DFT results

Calculations on the (11-20) surface of Al2PAs [P3m1] (11.8 Å film) with PBE yield an ionization potential of 5.63 eV.